Computed values

We ran DFT-PBEsol on the (100) facet of TiRh2Sn (space group I4/mmm, no. 139) (t_film = 6.1 Å) and found that its density of states within about 0.2 eV of the Fermi energy is 0.910 states/eV per atom.

When the (101) facet of Mn2FeAl3 (space group P4/mmm, no. 123) (t_film = 5.4 Å) is calculated with DFT-r2SCAN, the density of states within about 0.2 eV of the Fermi energy is 0.647 states/eV per atom, the spin polarisation of the electronic states near the Fermi level is -27.79 % and the largest local magnetic moment (spin contribution) is 3.827 μ_B.

We ran PBEsol+SOC on the (100) surface of SrRh2Sn2 (space group I4/mmm) (8.8 Å film) and found that its density of states within about 0.2 eV of the Fermi energy is 0.532 states/eV per atom.

When the (110) facet of RhPd8 (space group I4/mmm, no. 139) (t_film = 11.6 Å) is calculated with HSEsol, the density of states within about 0.2 eV of the Fermi energy is 1.046 states/eV per atom.

We ran HSE12s on the (010) facet of Ca2PtAu (space group Amm2, no. 38) (t_film = 5.8 Å) and found that its density of states within about 0.2 eV of the Fermi energy is 0.376 states/eV per atom.

We ran BEEF-vdW on Ti4TaRu3Al2 (space group P4mm, no. 99) and found that its density of states within about 0.2 eV of the Fermi energy is 0.992 states/eV per atom.

We ran DFT-r2SCAN on the (11-20) surface of CaAu2AgAl2 (space group P-3m1) (6.6 Å film) and found that its density of states within about 0.2 eV of the Fermi energy is 0.447 states/eV per atom.

When the (110) facet of RhCoZnSn (space group F-43m, no. 216) (t_film = 6.4 Å) is calculated with DFT-PBEsol, the density of states within about 0.2 eV of the Fermi energy is 0.724 states/eV per atom and the largest local magnetic moment (spin contribution) is 0.815 μ_B.

We ran DFT-PBEsol on the (100) surface of Mn5Co (space group Cmmm) (3.5 Å film) and found that its density of states within about 0.2 eV of the Fermi energy is 1.137 states/eV per atom, its spin polarisation of the electronic states near the Fermi level is 10.21 % and its largest local magnetic moment (spin contribution) is 3.671 μ_B.

When the (100) facet of FeCo3 (space group I4/mmm, no. 139) (t_film = 3.5 Å) is calculated with DFT (LDA), the density of states within about 0.2 eV of the Fermi energy is 1.381 states/eV per atom, the spin polarisation of the electronic states near the Fermi level is -64.81 % and the largest local magnetic moment (spin contribution) is 2.733 μ_B.

When Ta3W2Ru (space group P4/mmm) is calculated with optB88-vdW, the density of states within about 0.2 eV of the Fermi energy is 0.562 states/eV per atom.

We ran DFT (LDA) on Mn5Ir (space group P-62m, no. 189) and found that its density of states within about 0.2 eV of the Fermi energy is 1.133 states/eV per atom.

We ran DFT-PBEsol on the (110) facet of Y5RuIr4 (space group P4/mmm, no. 123) (t_film = 4.8 Å) (remark: doubtful) and found that its density of states within about 0.2 eV of the Fermi energy is 0.534 states/eV per atom.

When the (110) facet of Y5GaAl4 (space group P4/mmm, no. 123) (t_film = 7.5 Å) is calculated with DFT-PBEsol, the density of states within about 0.2 eV of the Fermi energy is 1.071 states/eV per atom.

When the (11-20) facet of LaPtPdIn (space group R3m, no. 160) (t_film = 6.9 Å) is calculated with HSE12s+SOC, the density of states within about 0.2 eV of the Fermi energy is 0.552 states/eV per atom.

We ran r²SCAN+rVV10 on the (110) surface of Sc3BC3 (space group P4/mmm) (9.3 Å film) and found that its density of states within about 0.2 eV of the Fermi energy is 0.166 states/eV per atom.

When the (010) facet of NbCoGe (space group Pnma, no. 62) (t_film = 5.6 Å) is calculated with DFT-HSE06, the density of states within about 0.2 eV of the Fermi energy is 0.780 states/eV per atom.

When a (100) film of LaPdGaAl2 (about 9 Å thick ({100} on the underlying tetragonal axes), with Si for the outermost Al) is calculated with DFT-PBEsol, the density of states within about 0.2 eV of the Fermi energy is 0.527 states/eV per atom.

When the (11-20) facet of NiCuAl2 (space group R3m, no. 160) (t_film = 4.1 Å) is calculated with DFT-r2SCAN, the density of states within about 0.2 eV of the Fermi energy is 0.680 states/eV per atom.

We ran WC on the (101) facet of Ag2Cu (space group P4/nmm, no. 129) (t_film = 8.2 Å) and found that its density of states within about 0.2 eV of the Fermi energy is 0.316 states/eV per atom.

We ran rMS-RPBEl on the (11-20) facet of MgHf2Ni4Al (space group P-3m1, no. 164) (t_film = 10.3 Å) and found that its density of states within about 0.2 eV of the Fermi energy is 0.671 states/eV per atom.

We ran DFT (LDA) on the (100) surface of LaCuZnGa2 (space group I-4m2) (4.3 Å film) and found that its density of states within about 0.2 eV of the Fermi energy is 0.812 states/eV per atom.

When the (11-20) facet of Zr2Nb2C3 (space group R-3m, no. 166) (t_film = 4.8 Å) is calculated with DFT (LDA), the density of states within about 0.2 eV of the Fermi energy is 0.836 states/eV per atom.

When the (100) facet of Nb2Au (space group P4/nmm, no. 129) (t_film = 5.0 Å) is calculated with DFT-HSE06, the density of states within about 0.2 eV of the Fermi energy is 0.517 states/eV per atom.

We ran DFT-HSE06 on the (110) facet of Ir4Zn5 (space group I4/mmm, no. 139) (t_film = 11.2 Å) and found that its density of states within about 0.2 eV of the Fermi energy is 0.526 states/eV per atom.

We ran DFT-r2SCAN on the (100) facet of Ti2MoAl3 (space group Cmmm, no. 65) (t_film = 8.1 Å) and found that its density of states within about 0.2 eV of the Fermi energy is 0.558 states/eV per atom.

When the (110) facet of Ta5W4Cu (space group P4/mmm, no. 123) (t_film = 6.8 Å) is calculated with DFT-HSE06, the density of states within about 0.2 eV of the Fermi energy is 0.738 states/eV per atom.

When the (10-10) facet of PtAs (space group P63/mmc, no. 194) (t_film = 10.1 Å) is calculated with DFT-r2SCAN (remark: doubtful), the density of states within about 0.2 eV of the Fermi energy is 0.543 states/eV per atom.

When the (100) facet of HfZrCN (space group I-4m2, no. 119) (t_film = 11.5 Å) is calculated with DFT (LDA) (remark: doubtful), the density of states within about 0.2 eV of the Fermi energy is 0.204 states/eV per atom.

We ran r²SCAN+SOC on the (100) facet of Y6BS5 (space group C2/m, no. 12) (t_film = 9.4 Å) and found that its density of states within about 0.2 eV of the Fermi energy is 0.400 states/eV per atom.

When the (11-20) facet of Sc4RhInGa2 (space group R-3m, no. 166) (t_film = 4.7 Å) is calculated with optPBE-vdW, the density of states within about 0.2 eV of the Fermi energy is 1.052 states/eV per atom.

When β-tungsten monoboride (space group Cmcm, no. 63) is calculated with DFT-r2SCAN, the density of states within about 0.2 eV of the Fermi energy is 0.374 states/eV per atom and the average Fermi velocity is 6.866 10⁵ m/s.